Simulation summary

orthorhombic LaRh3GeB (Cmcm); DFT (r2SCAN); nearest-neighbour bond length d(Rh–B) 2.05 Å; nearest-neighbour bond length d(Rh–Ge) 2.40 Å; nearest-neighbour bond length d(La–Rh) 2.95 Å
tetragonal La2ScRh3Sb4 (P-4m2); DFT (r2SCAN); mean Bader charge on lanthanum atoms 1.57 e; mean Bader charge on scandium atoms 1.49 e; mean Bader charge on rhodium atoms -0.96 e; mean Bader charge on antimony atoms -0.44 e
orthorhombic Y2GeO5 (Pnma); hybrid DFT (HSE06); computed bandgap 5.41 eV
tetragonal Ba2Pd3CuGa4 (P-4m2); DFT (r2SCAN); per-atom electron population of the occupied Ga(4s) states 1.4; occupied Ga 4s band center relative to the Fermi level -6.14 eV; per-atom electron population of the occupied Ga(4p) states 2.3; occupied Ga 4p band center relative to the Fermi level -2.54 eV
monoclinic Ca3Rh2Ga4 (C2/m); DFT (r2SCAN); electric field gradient (EFG) Vzz at rhodium nuclei 5.25 ×10²¹ V/m²; electric field gradient asymmetry η at the rhodium nucleus 0.05
monoclinic ZnMnF4 (C2/c); r2SCAN+U; computed bandgap 3.36 eV
orthorhombic FeNi5 (Cmmm); DFT (r2SCAN); Js 1.20 T; spin polarization at EF -55 %
tetragonal MgNi2Zn (I4/mmm); DFT (r2SCAN); nearest-neighbour bond length d(Mg–Ni) 2.54 Å; nearest-neighbour bond length d(Ni–Zn) 2.54 Å
trigonal Rb3Lu(AsO4)2 (P-3m1); r2SCAN shifted to the HSE06 gap; photon energy hν at the 1 per micron onset of direct absorption 6.46 eV; computed onset–gap separation (E_onset − E_gap) 0.82 eV; photon energy hν at the 10 per micron onset of direct absorption 6.92 eV; α_dir(589 nm) 0.00 per μm; ideal solar cell efficiency η (thickness L = 0.5 μm, direct absorption) 0.0 %
tetragonal Ba2IrPtN (P4/mmm); r2SCAN+rVV10; nearest-neighbour bond length d(Ir–N) 1.86 Å; nearest-neighbour bond length d(Ba–N) 2.84 Å; nearest-neighbour bond length d(Ba–Pt) 3.40 Å
tetragonal Hf2Ni2AlSb (I-42d); hybrid DFT (HSE06); computed direct band gap 0.65 eV; computed Eg^SOC 0.58 eV; computed lowest direct bandgap including spin-orbit interaction 0.58 eV
MgInIO6 (P-31c); DFT (r2SCAN); mean Bader charge on magnesium atoms 1.79 e; mean Bader charge on indium atoms 2.01 e; mean Bader charge on iodine atoms 3.64 e; mean Bader charge on oxygen atoms -1.24 e